Calculated properties

O-vacancy defect close to the Al$_{2}$O$_{3}$ (amorphous)/ZnO(11$\bar{2}$0) heterointerface, 0.8 Å into the amorphous Al2O3 from interface 2, at a site bonded to 2 Al + 1 Zn, Fermi level at the VBM of ZnO, against O2 molecules by r2SCAN meta-GGA (remark: one site in one model; includes a wider rearrangement of the stack; not converged with the cell's size; a lower structure may be missing; not checked against measurements) => ΔH$_{f}$ (q = +2) 2.01 eV
zinc-blende gallium(III) arsenide (F$\bar{4}$3m, cubic), vanadium substitutional on Ga, charge -1, spin 3/2, about C3v symmetry, nucleus: Ga with 4 As at 2.42 to 2.46 Å, 3.93 Å from the atom with the most spin, mean of 3 alike by HSE06 hybrid DFT (remark: rough, as it's sensitive to the k-mesh; the isotropic part lacks core polarization) => gallium-69 hyperfine parameter along the principal axis of weakest coupling 10.3 MHz, ⁶⁹Ga A-tensor eigenvalue of intermediate magnitude 10.4 MHz, gallium-69 hyperfine parameter along the principal axis of strongest coupling 11.3 MHz
cubic magnesia (Fm$\bar{3}$m, cubic), B–B defect pair (B$_\text{Mg}$–B$_\text{Mg}$), charge -1, spin 1/2, about C2v symmetry, nucleus: Mg with 6 O at 1.91 to 2.14 Å, 4.4 Å from the atom with the most spin, mean of 2 alike by DD-PBE0 on HSE06 geometries (remark: the isotropic part lacks core polarization) => isotropic hyperfine constant a(²⁵Mg) -4.92 MHz, anisotropic ²⁵Mg hyperfine coupling constant b (A∥ = a + 2b) -0.38 MHz
4H-silicon carbide, vacancy–P defect pair (V$_\text{C}$–P$_\text{Si}$), hk pair with h on the Si sublattice and k on the C sublattice, net magnetic moment 1 μB when the charge is 0 and 0 μB when it is -1 by DD-r²SCAN (remark: such values missed their lab check) => Franck–Condon energy E$_{FC}$ in final charge state 0, from the ground-state geometry of initial charge state -1 0.57 eV, HR factor, q = 0, starting at the q = -1 geometry 18, effective harmonic phonon energy of the q = 0 potential energy curve in the 0/-1 configuration coordinate diagram 28 meV, Franck–Condon energy E$_{FC}$ in final charge state -1, from the ground-state geometry of initial charge state 0 0.60 eV, HR factor, q = -1, starting at the q = 0 geometry 14, effective harmonic phonon energy of the q = -1 potential energy curve in the 0/-1 configuration coordinate diagram 38 meV
(CH₃)₂NNH₂ on the (110) surface of molybdenum precovered with 1.7 C₆H₆ species per nm², 1.75 nm² surface supercell by rev-vdW-DF2 (remark: this method missed its lab check on clean surfaces) => adsorbate binding energy (negative = attractive) -1.36 eV
alpha-quartz silicon dioxide (P3$_{2}$21, trigonal), K–C defect pair (K$_\text{i}$–C$_\text{O}$), spin state with total moment 1 μB for defect charge 0 and 0 μB for defect charge -1 by DD-r²SCAN => acceptor ionization energy (0/-1) 6.06 eV, acceptor level (0/-1) below E$_{c}$ 4.52 eV
corundum (aluminum oxide), vacancy–La defect pair (V$_\text{O}$–La$_\text{Al}$), N↑ − N↓ equivalent to 0 μB at q = +2 and 1 μB at q = +1, higher-lying local minimum at q = +2 by r2SCAN meta-GGA (remark: such values missed their lab check) => Franck–Condon energy E$_{FC}$ in final charge state +2, from the ground-state geometry of initial charge state +1 1.42 eV, HR factor, q = +2, starting at the q = +1 geometry 29, effective harmonic phonon energy of the q = +2 potential energy curve in the +2/+1 configuration coordinate diagram 40 meV, Franck–Condon energy E$_{FC}$ in final charge state +1, from the ground-state geometry of initial charge state +2 1.43 eV, HR factor, q = +1, starting at the q = +2 geometry 29, effective harmonic phonon energy of the q = +1 potential energy curve in the +2/+1 configuration coordinate diagram 41 meV
ScAl (Pm-3m), free-standing 0.64 nm diameter [110] nanowire, 8 atoms per repeat, as Al4Sc4 by r2SCAN meta-GGA => proportion of bulk bonds up to 3.51 Å long missing from the unrelaxed as-cut structure 46 %, proportion of under-coordinated atoms in the unrelaxed, as-cut geometry 100 %
gas-phase silylation Pt(acac)2 + SiH$_{2}$Cl$_{2}$ → Pt(SiHCl$_{2}$)(acac) + Hacac, Hacac: acetylacetone (enol), acac: acetylacetonate by PW6B95-D3(BJ)//ωB97X-D3(BJ) (remark: not checked against measurements) => relative enthalpy ΔH of the singlet TS in step 2 of 2 at 298 K (separated reactants as zero) 40.2 kJ/mol
the aqueous cleavage of the Si-Ge bond of Si(GeH3)(OH)2-GeH3 (a cluster model of SiGe) by F⁻, no further explicit waters, etchant at 1 mol/L, associative path by r²SCAN-D4/SMD//B3LYP-D4 (remark: this method missed its lab check; in ωB97M-V/SMD it lies below a neighboring minimum, so is no barrier from that side; with so few waters the separated reactants lie too high, so the etchant seems too reactive) => relative free energy of TS2 at 25 °C (Si-Ge cleavage, separated reactants taken as zero) -67.1 kJ/mol
dissociation of adsorbed CH$_{2}$CCH$_{2}$O into adsorbed CHCCH$_{2}$O and H on Co(0001) by harmonic transition-state theory on RPBE//rev-vdW-DF2 => log10 of the forward rate coefficient in s⁻¹ at 200 °C 10.0, log10 of the forward rate coefficient in s⁻¹ at 300 °C 10.5, log10 of the forward rate coefficient in s⁻¹ at 400 °C 10.8, log10 of the reverse reaction rate per site in s⁻¹ at unit coverages and 300 °C 5.4
the reaction Rh(CH2CHCH2)(CO)* → Rh(CO)* + CH2CHCH2* on Al/Rh-terminated RhAl(110) precovered with 4.9 AlCl per nm², 1.01 nm² cell by optB88-vdW//rev-vdW-DF2 (remark: the same calculation in rev-vdW-DF2 missed its lab check on clean surfaces' barriers) => reverse activation energy relative to the separately adsorbed products 0.82 eV, transition-state destabilisation relative to the clean surface, both energies referenced to the gas (positive = less stable) -0.92 eV
CC(O)CO* dissociation into CCO* and CO* on Ir(100) by rev-vdW-DF2 => TS bond distance of the cleaving C–C bond 1.92 Å, absolute value of the transition-state imaginary frequency, frozen slab 499 cm^-1, net Bader charge on the adsorbate in the activated complex -0.55 e, zero-point vibrational energy correction to the forward reaction barrier -0.05 eV
a-InZnO (In:Zn = 1:2), In atom (bonded to 6 O; 3.25 Å from the defect) at an O vacancy (charge +2; the missing O was bonded to 2 In and 2 Zn; nearest metals Zn at 2.2 Å, Zn at 2.7 Å, In at 2.8 Å, In at 3.0 Å and Zn at 3.1 Å) by r2SCAN meta-GGA (remark: such values missed their lab check, which had only other elements; a learned potential made the glass) => ¹¹⁵In NQCC (C_Q) 282 MHz, η$_{Q}$ 0.51
a-InZnO (In:Zn = 1:5), O atom (neighbours Zn at 1.90 Å (which has 4 O), Zn at 1.92 Å (4 O), Zn at 2.00 Å (3 O), Zn at 2.00 Å (4 O); 2.61 Å from the defect) at an O vacancy (charge 0; the missing O was bonded to 4 Zn; nearest metals Zn at 1.6 Å, Zn at 1.7 Å, Zn at 1.8 Å, Zn at 2.5 Å and In at 3.0 Å), convolved with a 1 eV broadening function, energies calibrated on the observed peak of ZnO by r²SCAN with half a core hole (remark: not checked against measurements; a learned potential made the glass; it may ionize in a larger cell) => O K-edge XANES peak height (absolute cross section, peak 1 of 3) 0.82 Mb, σ$_{abs}$ at O K-edge peak 2 of 3 1.25 Mb, O K-edge absorption cross section at the 3rd of 3 peaks 0.45 Mb
Al$_{0.67}$Sc$_{0.33}$N with 8.33% of anion sites occupied by As, in the layered hexagonal form held flat, fully relaxed Al$_{32}$Sc$_{16}$N$_{44}$As$_{4}$ supercell, one special quasi-random structure by DFT-LDA (remark: not checked against measurements) => unit-cell dimension a 3.481 Å, c lattice parameter 4.327 Å
the gas-phase silylation Ni(acac)2 + SiH2Cl2 → Ni(SiHCl2)(acac) + Hacac, Hacac: acetylacetone (enol), acac: acetylacetonate by r²SCAN-D4//ωB97X-D3(BJ) (remark: not checked against measurements; a ground state's spin is unsure; an atom bridges the metal and another atom in the product) => ΔH of reaction at 298 K 102.8 kJ/mol
amorphous phase of In-Ga-Zn-O with 2:1:3 cation stoichiometry, Zn atom (bonded to 4 O; 3.49 Å from the defect) at interstitial H (charge -1; as H on metal; nearest metals In at 1.8 Å, Ga at 1.9 Å, Zn at 2.5 Å, Zn at 3.2 Å and In at 3.3 Å) by HSE06 on r²SCAN geometries (remark: such values missed their lab check; a learned potential made the glass; usually not the lowest form at this charge; includes a lasting rearrangement of the glass) => ⁶⁷Zn quadrupole coupling C_Q (eQV_zz/h) -20.1 MHz
amorphous phase of In-Ga-Zn-O with 5:1:3 cation stoichiometry, Zn atom (bonded to 4 O; 3.83 Å from the defect) at interstitial H (charge +1; as a hydroxyl; nearest metals Ga at 2.5 Å, In at 2.6 Å, In at 2.6 Å, In at 2.9 Å and In at 3.1 Å) by HSE06 on r²SCAN geometries (remark: such values missed their lab check; a learned potential made the glass) => ⁶⁷Zn quadrupole coupling C_Q (eQV_zz/h) 38.0 MHz
hexagonal tantalum disilicide (P6$_{2}$22, hexagonal), La diffusing by the vacancy mechanism, occupying the Si lattice site, associated with a missing Si atom by r2SCAN meta-GGA => net Bader charge of the La atom in the transition state 0.65 e, transition-state lanthanum magnetic moment 0 μ_B, defect relaxation volume in the saddle-point configuration 18.1 Å3, nearest lanthanum-silicon distance at the transition state 2.76 Å, nearest lanthanum-tantalum distance at the transition state 2.76 Å
Se-doped monoclinic Hf$_{0.5}$Zr$_{0.5}$O$_{2}$ (P21/c) with Se on 6.25% of anion sites, fully relaxed Hf$_{16}$Zr$_{16}$O$_{60}$Se$_{4}$ supercell, one special quasi-random structure by HSE06 on r²SCAN+rVV10 geometries (remark: not checked against measurements) => energy relative to the polar orthorhombic Pca2_1 phase -97.3 meV per formula unit
Mg substituting for Co at the coincidence interface of Si-terminated CoSi2(111) with Ta-terminated WC-type TaN(0001), one solute atom per 0.86 nm², matched at 7:12 surface cells, rotated by 10.9°, TaN strained by -2.2% and -2.2% by r2SCAN meta-GGA (remark: not checked against measurements; an idealized interface, with no sites tried inside the TaN; the conductor would break within itself first) => free-surface segregation energy from its most stable form, off the lattice sites beside an empty Co site, in bulk CoSi2 (negative if bound) (solute on the CoSi2 fracture surface) -2.82 eV
SnSSe on ZrSe$_{2}$ with the S plane at the interface (S-Sn-Se upward), sliding from AbC AcB to AbC BaC stacking, stacking notation starts at the bottom, capitals mark anions, common in-plane lattice imposed on the layers by rev-vdW-DF2 (remark: not checked against measurements; rough, as the gap is nearly or fully closed) => change in the electrostatic potential step (top vacuum minus bottom vacuum) -155.2 mV, magnitude of ΔP_2D/2 on switching (out-of-plane dipole per unit area) 0.687 pC/m
clean Rh(111), ordered monolayer of the thiol C11H24S (R-SH → RS* + ½ H2, R = undecyl), surface density 4.02 molecules per nm², 1 in each cell by r²SCAN+rVV10 on rev-vdW-DF2 geometries (remark: this kind of calculation missed its lab check; such changes were mostly too negative) => work function change upon coating -1.53 eV